r²SCAN predicts that Ba<sub>4</sub>CaCu<sub>2</sub>O<sub>9</sub>C (Amm2) (remark: Its Cu is formally divalent, but has no moment here. Opposed spins weren't tried, and may lie lower and have a far wider gap, so this state and its values may be false) has an elastic constant (C44) of 36.5 GPa, an elastic constant (C55) of 29.7 GPa and an elastic constant (C66) of 14.1 GPa.
r²SCAN predicts that ZrCu6Si2 (P4/mmm) has a field gradient Vzz (Zr) of 2.36 ×10²¹ V/m², a field gradient's asymmetry (Zr) of 0.00, a quadrupole coupling size (Zr) of 10.1 MHz, a highest NQR line (Zr) of 3.02 MHz, a field gradient Vzz (Si) of 1.66 ×10²¹ V/m² and a field gradient's asymmetry (Si) of 0.00.
r²SCAN gives Cu2ZnO4 (Pbcm) an electron mass (along c) of 0.42 m_e, an electron mass (along b) of 1.6 m_e and an electron mass (along a) of 14 m_e.
r²SCAN predicts that Na4Yb2SiP4 (Cc) has a volume of 22.2 Å³/atom.
r²SCAN gives PtZrSr (P4/nmm) an interband ε2 (3 eV) of 8.7 and an interband ε2 (5 eV) of 7.0.
r2SCAN+U gives Ti<sub>11</sub>MgO<sub>20</sub> (Cm) a gap slope with pressure of -19.0 meV/GPa, a calculated gap slope with log volume of 3.31 eV, a log moment slope with log volume of 0.12 and a hydrostatic bulk modulus of 174 GPa.
r²SCAN gives UBC (Cmcm) a mean Bader charge (U) of 1.86 e, a mean Bader charge (B) of 0.10 e and a mean Bader charge (C) of -1.97 e.
r²SCAN predicts that AuScGe (P6<sub>3</sub>mc) has a colour CIELAB (L*) of 78, a colour CIELAB (a*) of -1, a colour CIELAB (b*) of -3 and a colour CIELAB (C*) of 3.
r²SCAN predicts that Ni2Ru (C2/m) has an elastic constant (C11) of 423 GPa, an elastic constant (C12) of 206 GPa, an elastic constant (C13) of 150 GPa, an elastic constant (C22) of 336 GPa, an elastic constant (C23) of 177 GPa and an elastic constant (C33) of 389 GPa.
r²SCAN gives RhTiAs (P-62m) a reflectance (450 nm) of 49 %, a reflectance (550 nm) of 51 %, a reflectance (633 nm) of 49 % and a reflectance (650 nm) of 48 %.
r²SCAN predicts that MgY<sub>2</sub>Se<sub>4</sub> (I-42d) has a formation energy of -1.94 eV/atom.
r²SCAN gives In<sub>3</sub>Pd<sub>4</sub>Sr<sub>2</sub>Ge (P-4m2) a quadrupole coupling size (Ge) of 16.8 MHz and a highest NQR line (Ge) of 2.80 MHz.
r2SCAN+rVV10 predicts that Cs3Sn2Cl7 (I4/mmm) has a hole mass (in the ab plane) of 0.14 m_e.
r2SCAN+U gives NiSO<sub>4</sub> (Pnma) a calculated least direct gap of 3.87 eV.
r²SCAN predicts that SrIn2Ga (Amm2) (remark: elastically unstable) has a density of 6.03 g/cm³.
r²SCAN gives RuMnLaSi<sub>2</sub> (I-4m2) an interband ε2 (0.5 eV) of 14, an interband ε2 (0.75 eV) of 19, an interband ε2 (1 eV) of 29, an interband ε2 (1.25 eV) of 25, an interband ε2 (1.5 eV) of 22 and an interband ε2 (2 eV) of 19.
r2SCAN+rVV10 gives CuScSnTe3 (P21/m) an energy above hull of 50 meV/atom, a cohesive energy of 3.88 eV/atom, a density of 6.21 g/cm³ and a formation energy with spin-orbit coupling of -0.652 eV/atom.
r²SCAN predicts that Cu<sub>4</sub>ScCa (F-43m) has a states at the Fermi level per eV per atom of its element (Ca 3d) of 0.49, a states at the Fermi level per eV per atom of its element (Sc 3d) of 1.21 and a states at the Fermi level per eV per atom of its element (Cu 3d) of 0.13.
r²SCAN gives Pb<sub>4</sub>Rb<sub>3</sub>F<sub>12</sub> (Im-3) a mean Bader charge (Rb) of 0.91 e, a mean Bader charge (Pb) of 1.69 e and a mean Bader charge (F) of -0.79 e.
r²SCAN predicts that LaNiN3 (C2/m) has a hole mass (at 2° from [101]) of 0.39 m_e, a hole mass (at 20° from [10−1]) of 1.9 m_e and a hole mass (along b) of 3.8 m_e.
r2SCAN+U gives UK<sub>2</sub>I<sub>2</sub>Br<sub>4</sub> (C2/m) a sizes of spin moments (with spin-orbit coupling, U) of 1.86 μB.
r²SCAN predicts that ThRuHg (Cmcm) has a mean Bader basin volume (Th) of 22.1 Å³, a mean Bader basin volume (Ru) of 20.3 Å³ and a mean Bader basin volume (Hg) of 25.3 Å³.
r2SCAN+rVV10 predicts that LiK<sub>2</sub>GeBr<sub>5</sub> (Cmc2<sub>1</sub>) has a calculated band gap of 2.66 eV.
r²SCAN gives Au<sub>3</sub>Ba<sub>2</sub>Ge (Pmm2) an absorption of a small sphere in water (400 to 700 nm) of 23 μm²/μm³ and an absorption of a small sphere in water (700 to 1350 nm) of 7.9 μm²/μm³.
r²SCAN predicts that Co<sub>2</sub>USi<sub>2</sub> (I4/mmm) has a mean Bader basin volume (U) of 19.2 Å³, a mean Bader basin volume (Co) of 13.1 Å³ and a mean Bader basin volume (Si) of 14.3 Å³.
r²SCAN predicts that CuMgY<sub>4</sub> (F-43m) has a volume of 27.7 Å³/atom.
r²SCAN predicts that YRhPdGe2 (P4/nmm) has a quadrupole coupling size (Pd) of 30.9 MHz and a highest NQR line (Pd) of 9.28 MHz.
r2SCAN+rVV10 predicts that SnAg<sub>2</sub>Se<sub>2</sub> (C2/c) has a volume of 24.5 Å³/atom.
r2SCAN+U+rVV10 predicts that CrMnTlCl<sub>6</sub> (P312) has a calculated least direct gap of 1.86 eV and a calculated band gap with spin-orbit coupling of 1.77 eV.
r²SCAN predicts that ordered Ta<sub>0.5</sub>Nb<sub>0.5</sub>Mo<sub>7</sub> (Cmmm) has a mean Bader basin volume (Ta) of 15.1 Å³, a mean Bader basin volume (Nb) of 14.2 Å³ and a mean Bader basin volume (Mo) of 16.1 Å³.
r2SCAN+rVV10 gives Li2ZrBr6 (P-31m) an electron effective mass of 3.70 m_e.
r²SCAN gives Zr<sub>2</sub>ON<sub>2</sub> (P1) an electrons per atom (filled shells, Zr 4d) of 1.9, a band centre from the valence band top (filled shells, Zr 4d) of -3.04 eV, an electrons per atom (filled shells, O 2p) of 4.9, a band centre from the valence band top (filled shells, O 2p) of -3.79 eV, an electrons per atom (filled shells, N 2p) of 4.2 and a band centre from the valence band top (filled shells, N 2p) of -1.95 eV.